Simulation summary

Zr-site Sc (Sc_Zr) in monoclinic O2Zr was studied in r²SCAN, against HSE06's band edges, where its EC − ED equals 4.33 eV, its acceptor ionization energy ΔEA from the valence band edge equals 0.88 eV, its depth of the deepest CTL from the closest band edge equals 0.88 eV, its peak emission energy Eem of the defect equals 3.41 eV and its classical capture barrier height in the configuration coordinate diagram equals 2.82 eV.

Interstitial Li in Ag3PS4 in Pmn21 was studied in r²SCAN, against HSE06's band edges, where its EC − ED equals 0.32 eV, its acceptor ionization energy ΔEA from the valence band edge equals 1.92 eV and its depth of the deepest CTL from the closest band edge equals 0.32 eV.

Within r²SCAN+rVV10, against HSE06's band edges, Co in an interstitial position (Co_i) in monoclinic Ag2CdSSe3Si in Cm is found to have an EC − ED of 0.68 eV and a depth of the deepest CTL from the closest band edge of 0.68 eV.

Fe in an interstitial position (Fe_i) in FeSi-type RuSi was studied in r²SCAN, against HSE06's band edges, where its EC − ED equals 0.42 eV, its acceptor ionization energy ΔEA from the valence band edge equals 0.53 eV and its depth of the deepest CTL from the closest band edge equals 0.33 eV.

Mg in an interstitial position (Mg_i) in monoclinic ordered CuInTe0.5S1.5 in C2 was studied in r²SCAN, against HSE06's band edges, where its EC − ED equals 0.15 eV and its depth of the deepest CTL from the closest band edge equals 0.15 eV.

Al-site Cr (Cr_Al) in cubic ordered AlSb0.125As0.875 in F-43m was studied in r²SCAN, against HSE06's band edges, where its EC − ED equals 1.23 eV, its acceptor ionization energy ΔEA from the valence band edge equals 1.22 eV and its depth of the deepest CTL from the closest band edge equals 0.44 eV.

Li in an interstitial position (Li_i) in orthorhombic Ag2SeSnTe2 in Cmc21 was studied in a hydrogen-like model (on r²SCAN+rVV10's band mass) (remark: a hydrogen-like estimate), where its EC − ED equals 0.01 eV and its depth of the deepest CTL from the closest band edge equals 0.01 eV.

Co in an interstitial position (Co_i) in X2-O5Sc2Si was studied in r²SCAN, against HSE06's band edges, where its EC − ED equals 1.60 eV, its acceptor ionization energy ΔEA from the valence band edge equals 5.32 eV and its depth of the deepest CTL from the closest band edge equals 3.20 eV.

H in an interstitial position (H_i) in monoclinic ordered HgGeAs0.5P1.5 in C2 was studied in a hydrogen-like model (on r²SCAN's band mass) (remark: a hydrogen-like estimate), where its EC − ED equals 0.00 eV and its depth of the deepest CTL from the closest band edge equals 0.00 eV.

Interstitial N in Zr3N4 in Pnma was studied in r²SCAN, against HSE06's band edges, where its EC − ED equals 0.94 eV, its acceptor ionization energy ΔEA from the valence band edge equals 1.05 eV and its depth of the deepest CTL from the closest band edge equals 0.94 eV.

Within r²SCAN, against HSE06's band edges, Ge-site Mn (Mn_Ge) in monoclinic AsBeGeP in Cc is found to have an EC − ED of 1.28 eV, an acceptor ionization energy ΔEA from the valence band edge of 0.53 eV and a depth of the deepest CTL from the closest band edge of 0.53 eV.

Interstitial Pt in ZnInAsSe in R3m was studied in r²SCAN+rVV10, against HSE06's band edges, where its EC − ED equals 0.76 eV and its depth of the deepest CTL from the closest band edge equals 0.26 eV.